Calculated properties

Th diffusion along the coincidence interface of Ir(111) with N-terminated wurtzite AlN(000-1), matched at 4:3 surface cells, rotated by 30°, AlN strained by 1% and 1% by DFT-r2SCAN (remark: this method missed its lab check; an idealized interface; may depend on the cell's width) → E_m of the Th interstitial/interstitialcy along [-101] 2.06 eV, E_m of the Th interstitial/interstitialcy along [1-21] 2.06 eV